DFT results

With r2SCANh, we obtain for NaBeP in P4/nmm a calculated bandgap energy of 2.45 eV.
With AM05+SOC, we obtain for VCo in Pm-3m a calculated bandgap energy of 0.00 eV.
With HISS, we obtain for cubic ordered Cd0.5Zn0.5Rh in Fm-3m a calculated bandgap energy of 0.00 eV.
With HSE06@PBE, we obtain for gamma-magnesium orthogermanate (under 9 GPa pressure) a calculated bandgap energy of 5.53 eV. In the lab, Mg2GeO4 (spinel, Fd-3m) shows an optical gap of 5.1 eV (film, spectroscopic ellipsometry).
With DFT (PBEsol), we obtain for orthorhombic Mn2ZnGaGe2 in Cmcm a calculated bandgap energy of 0.00 eV.
With DFT (LDA), we obtain for monoclinic Ca3Tl3Se2SCl3 in Cm a calculated bandgap energy of 2.32 eV.
Calculations on monoclinic K2CaSn2S4 in C2/m (+3.6% biaxial strain parallel to (100)) with hybrid DFT (HSE06) yield a calculated bandgap energy of 1.59 eV.
With DFT (r2SCAN), we obtain for trigonal Ta2Si3C5 in P3m1 (uniaxially strained by -1.5% along [0001]) a calculated bandgap energy of 0.00 eV.
With MS1, we obtain for tetragonal ordered ZrTiSi0.25Ge0.75 in I4mm a calculated bandgap energy of 0.00 eV.
Calculations on monoclinic KNaCdS2 in P2/c (in the KAgCdS2 lattice) with DSH+SOC yield a calculated bandgap energy of 3.29 eV.
With rSCAN, we obtain for orthorhombic CdZn2STe2 in C222 a calculated bandgap energy of 0.26 eV.
With hybrid DFT (HSE06), we obtain for rhombohedral BaNiBr6 in R-3m (remark: doubtful) a calculated bandgap energy of 0.72 eV.
With hybrid DFT (HSE06), we obtain for monoclinic ZrSe2 (zirconium(IV) selenide) in C2/m a calculated bandgap energy of 1.17 eV. As measured, ZrSe2 (1T, P-3m1) has a band gap of 1.1 eV.
Calculations on SnS in Cmc21 (-4.5% biaxial strain in the (001) plane) with optB88-vdW yield a calculated bandgap energy of 0.91 eV. Experiment gives unstrained SnS (phase not stated) a band gap of 1.1 eV (indirect, bulk).
With hybrid DFT (HSE06), we obtain for orthorhombic YSbO4 in Cmmm a calculated bandgap energy of 3.05 eV.
With DFT (PBEsol), we obtain for GaAl2PAs2 in Imm2 a calculated bandgap energy of 1.34 eV.